At the r2SCAN+rVV10 on rescaled rev-vdW-DF2 geometries level, one Sb atom filling a single Ti vacancy 4.0 Å beneath the Al-terminated (110) facet of Al3Ti (Sb shifts off the site during geometry optimization) (remark: the same calculation in rev-vdW-DF2 missed its lab check on pure metals) shows a reaction energy of Sb-for-Ti substitution by SbH3 gas, with 3/2 H2(g) and solid Ti as by-products of 1.34 eV.

According to r2SCAN+rVV10 on rescaled rev-vdW-DF2 geometries, In_Si in NiSi(111) (Ni/Si-terminated, site depth 4.9 Å) (axis convention b < a < c) (remark: the same calculation in rev-vdW-DF2 missed its lab check on pure metals) has a reaction energy of In-for-Si substitution by InH3 gas, with 3/2 H2(g) and solid Si as by-products of -0.76 eV.

According to rev-vdW-DF2, one In solute atom at a substitutional site 1.9 Å under the FM Co(0001) surface (remark: this method missed its lab check on pure metals) has a substitutional formation energy E_f (μ_In from gaseous InH3 minus 3/2 H2, μ_Co from ferromagnetic solid Co) of -0.80 eV and an E_segr from a like site at 4.0 Å depth to this site (negative if exothermic) of 0.15 eV.

According to BEEF-vdW on rescaled rev-vdW-DF2 geometries, Hf in place of one Rh atom in the top plane of the stepped Rh(211) surface (remark: the same calculation in rev-vdW-DF2 missed its lab check on pure metals) has an energy to replace one rhodium atom with hafnium using the elemental solids as reservoirs of -2.30 eV and an E_segr from a like site at 4.5 Å depth to this site (negative if exothermic) of 0.00 eV.

According to BEEF-vdW on rescaled rev-vdW-DF2 geometries, Ta in place of one Si atom in the top plane of the Si-terminated TaSi2(10-12) surface (remark: the same calculation in rev-vdW-DF2 missed its lab check on pure metals) has an energy to replace one silicon atom with tantalum using the elemental solids as reservoirs of 2.15 eV and an E_segr from a like site at 4.2 Å depth to this site (negative if exothermic) of 0.31 eV.

At the rev-vdW-DF2 level, Pt in place of one Mo atom 0.6 Å below the Si-terminated Mo3Si(110) surface (remark: this method missed its lab check on pure metals) shows an energy to replace one molybdenum atom with platinum using the elemental solids as reservoirs of -0.32 eV and an E_segr from a like site at 4.1 Å depth to this site (negative if exothermic) of -1.41 eV.

At the r2SCAN+rVV10 on rescaled rev-vdW-DF2 geometries level, Ga in place of one Si atom 2.7 Å below the Si-terminated hexagonal MoSi2(10-11) surface (remark: the same calculation in rev-vdW-DF2 missed its lab check on pure metals) shows a reaction energy of Ga-for-Si substitution by GaH3 gas, with 3/2 H2(g) and solid Si as by-products of -1.08 eV and an E_segr from a like site at 4.5 Å depth to this site (negative if exothermic) of 0.00 eV.

According to rev-vdW-DF2, Ge substituting for one Si atom at a depth of 0.6 Å in Si-terminated C54 TiSi2(111) (lattice parameters a < b < c) (remark: this method missed its lab check on pure metals; the clean surface is partly reconstructed) has an energy to replace one silicon atom with germanium using the elemental solids as reservoirs of -0.12 eV and an E_segr from a like site at 4.4 Å depth to this site (negative if exothermic) of -0.41 eV.

According to r2SCAN+rVV10 on rescaled rev-vdW-DF2 geometries, P_Al in γ-TiAl(110) (Al termination, depth 2.7 Å) (indexed on the four-atom unit cell) (remark: the same calculation in rev-vdW-DF2 missed its lab check on pure metals; the slab may have a lower magnetic state) has a reaction energy of P-for-Al substitution by PH3 gas, with 3/2 H2(g) and solid Al as by-products of -0.50 eV and an E_segr from a like site at 5.5 Å depth to this site (negative if exothermic) of 0.13 eV.

At the BEEF-vdW on rescaled rev-vdW-DF2 geometries level, Ge in place of one Ta atom 2.2 Å below the Ta(110) surface (remark: the same calculation in rev-vdW-DF2 missed its lab check on pure metals) shows an energy to replace one tantalum atom with germanium using the elemental solids as reservoirs of 0.11 eV and an E_segr from a like site at 4.6 Å depth to this site (negative if exothermic) of 0.36 eV.

At the r2SCAN+rVV10 on rescaled rev-vdW-DF2 geometries level, Pt_Co in CoAl(110) (Al/Co-terminated, site depth 0.2 Å) (remark: the same calculation in rev-vdW-DF2 missed its lab check on pure metals; the slab may have a lower magnetic state) shows a ΔE for host + Pt(s) → host with Pt replacing one Co + Co(s, ferromagnetic) of -1.92 eV and an E_segr from a like site at 4.1 Å depth to this site (negative if exothermic) of -1.19 eV.

According to r2SCAN+rVV10 on rescaled rev-vdW-DF2 geometries, one titanium atom incorporated in delta-phase Ni2Si at the silicon lattice site 0.6 Å below the (100) surface terminated by nickel (axis convention b < a < c) (remark: the same calculation in rev-vdW-DF2 missed its lab check on pure metals; the clean slab may be magnetic) has an energy to replace one silicon atom with titanium using the elemental solids as reservoirs of 1.05 eV.

At the BEEF-vdW on rescaled rev-vdW-DF2 geometries level, Sn in place of one Ir atom 2.2 Å below the Ir(111) surface (remark: the same calculation in rev-vdW-DF2 missed its lab check on pure metals) shows a substitution energy E_sub (Sn from solid α-Sn, Ir to solid Ir) of 0.41 eV and an E_segr from a like site at 4.4 Å depth to this site (negative if exothermic) of -0.29 eV.

According to rev-vdW-DF2, the (100) face of palladium with one sulfur atom incorporated substitutionally in its first atomic layer (S shifts off the site during geometry optimization) (remark: this method missed its lab check on pure metals) has an E_f(S_Pd) referenced to H2S(g) − H2(g) and solid Pd of -1.51 eV and an E_segr from a like site at 3.9 Å depth to this site (negative if exothermic) of -1.41 eV.

According to RPBE on rescaled rev-vdW-DF2 geometries, a single As dopant replacing a host atom 2.5 Å under the Mo(111) surface (remark: the same calculation in rev-vdW-DF2 missed its lab check on pure metals) has a reaction energy of As-for-Mo substitution by AsH3 gas, with 3/2 H2(g) and solid Mo as by-products of 0.58 eV and an E_segr from a like site at 5.2 Å depth to this site (negative if exothermic) of 0.20 eV.

According to BEEF-vdW on rescaled rev-vdW-DF2 geometries, one Ti-for-Al substitution 4.0 Å deep in Al3Ta(110) with Al termination (remark: the same calculation in rev-vdW-DF2 missed its lab check on pure metals) has an energy to replace one aluminum atom with titanium using the elemental solids as reservoirs of 0.29 eV.

According to r2SCAN+rVV10 on rescaled rev-vdW-DF2 geometries, a single Mg dopant replacing a host atom 3.0 Å under the Ru(10-10) surface (remark: the same calculation in rev-vdW-DF2 missed its lab check on pure metals) has an energy to replace one ruthenium atom with magnesium using the elemental solids as reservoirs of 0.65 eV and an E_segr from a like site at 4.6 Å depth to this site (negative if exothermic) of -0.03 eV.

At the BEEF-vdW on rescaled rev-vdW-DF2 geometries level, In in place of one Si atom 6.1 Å below the Si-terminated CoSi2(111) surface (remark: the same calculation in rev-vdW-DF2 missed its lab check on pure metals; the thin clean slab is slightly more stable with its upper planes slid) shows a reaction energy of In-for-Si substitution by InH3 gas, with 3/2 H2(g) and solid Si as by-products of 0.07 eV.

At the r2SCAN+rVV10 on rescaled rev-vdW-DF2 geometries level, substitutional Zn on one Al site 2.3 Å below the Al-terminated θ-CuAl2(001) surface (remark: the same calculation in rev-vdW-DF2 missed its lab check on pure metals; run without spin, though it may be magnetic) shows an energy to replace one aluminum atom with zinc using the elemental solids as reservoirs of 0.28 eV and an E_segr from a like site at 4.7 Å depth to this site (negative if exothermic) of -0.01 eV.

At the BEEF-vdW on rescaled rev-vdW-DF2 geometries level, Mg in place of one Ni atom 0.2 Å below the Al/Ni-terminated NiAl(110) surface (Mg relaxes off the site) (remark: the same calculation in rev-vdW-DF2 missed its lab check on pure metals) shows a ΔE for host + Mg(s) → host with Mg replacing one Ni + Ni(s, ferromagnetic) of 0.47 eV and an E_segr from a like site at 4.2 Å depth to this site (negative if exothermic) of -1.60 eV.

At the RPBE on rescaled rev-vdW-DF2 geometries level, a single N-for-Si substitution in the terminating Co/Si plane of CoSi(100) (N shifts off the site during geometry optimization) (remark: the same calculation in rev-vdW-DF2 missed its lab check on pure metals; the clean slab may be magnetic) shows a reaction energy of N-for-Si substitution by NH3 gas, with 3/2 H2(g) and solid Si as by-products of 3.00 eV.

According to r2SCAN+rVV10 on rescaled rev-vdW-DF2 geometries, one O atom filling a single Ir vacancy 3.5 Å beneath the Si-terminated (011) facet of IrSi (indexed with b < a < c, O off-site after relaxation) (remark: the same calculation in rev-vdW-DF2 missed its lab check on pure metals) has an E_f(O_Ir) referenced to H2O(g) − H2(g) and solid Ir of 1.96 eV.

At the BEEF-vdW on rescaled rev-vdW-DF2 geometries level, Ti in place of one Cu atom 2.1 Å below the Cu(111) surface (remark: the same calculation in rev-vdW-DF2 missed its lab check on pure metals) shows an energy to replace one copper atom with titanium using the elemental solids as reservoirs of 0.27 eV and an E_segr from a like site at 4.1 Å depth to this site (negative if exothermic) of 0.06 eV.

According to rev-vdW-DF2, Ti_Rh in RhAl(110) (Al/Rh-terminated, site depth 4.3 Å) (remark: this method missed its lab check on pure metals) has an energy to replace one rhodium atom with titanium using the elemental solids as reservoirs of 2.37 eV.

At the rev-vdW-DF2 level, Ge in place of one Zr atom 4.3 Å below the Si-terminated ZrSi2(021) surface (axes c < a < b) (remark: this method missed its lab check on pure metals) shows an energy to replace one zirconium atom with germanium using the elemental solids as reservoirs of 4.62 eV.

According to RPBE on rescaled rev-vdW-DF2 geometries, Ge in place of one Ru atom 2.1 Å below the Al/Ru-terminated RuAl(110) surface (remark: the same calculation in rev-vdW-DF2 missed its lab check on pure metals) has an energy to replace one ruthenium atom with germanium using the elemental solids as reservoirs of 0.58 eV and an E_segr from a like site at 4.2 Å depth to this site (negative if exothermic) of -0.46 eV.

At the rev-vdW-DF2 level, one sulfur atom incorporated at the ruthenium lattice site 0.2 Å below the ruthenium/silicon-terminated (110) surface of RuSi with the CsCl-type structure (S shifts off the site during geometry optimization) (remark: this method missed its lab check on pure metals) shows an E_f(S_Ru) referenced to H2S(g) − H2(g) and solid Ru of 0.15 eV and an E_segr from a like site at 4.2 Å depth to this site (negative if exothermic) of -3.76 eV.

According to RPBE on r2SCAN geometries, amorphous Ta4N5 with one Ta atom replaced by Pd (arithmetic mean over sites) (remark: not checked against measurements; a learned potential made the glass) has a substitution energy with bulk Pd and bulk Ta as reference states of 1.70 eV.

According to BEEF-vdW on rescaled rev-vdW-DF2 geometries, S in place of one Si atom in the top plane of the Si-terminated MnP-type RhSi(011) surface (axes b < a < c) (remark: the same calculation in rev-vdW-DF2 missed its lab check on pure metals) has an E_f(S_Si) referenced to H2S(g) − H2(g) and solid Si of -0.11 eV.

According to BEEF-vdW on rescaled rev-vdW-DF2 geometries, C in place of one N atom in the top plane of the N-terminated ε-TaN(10-11) surface (remark: the same calculation in rev-vdW-DF2 missed its lab check on pure metals) has a substitution energy (C taken from gaseous CH4 minus 2 H2, N returned to gaseous NH3 minus 3/2 H2) of 2.65 eV.

At the r2SCAN+rVV10 on rescaled rev-vdW-DF2 geometries level, N_Sc in Al3Sc(111) (Al/Sc-terminated, site depth 4.9 Å) (N shifts off the site during geometry optimization) (remark: the same calculation in rev-vdW-DF2 missed its lab check on pure metals) shows a reaction energy of N-for-Sc substitution by NH3 gas, with 3/2 H2(g) and solid Sc as by-products of 2.55 eV.

At the r2SCAN+rVV10 on rescaled rev-vdW-DF2 geometries level, one Zn atom filling a single Ni vacancy 3.8 Å beneath the Si-terminated (111) facet of NiSi2 (remark: the same calculation in rev-vdW-DF2 missed its lab check on pure metals) shows a ΔE for host + Zn(s) → host with Zn replacing one Ni + Ni(s, ferromagnetic) of 3.38 eV.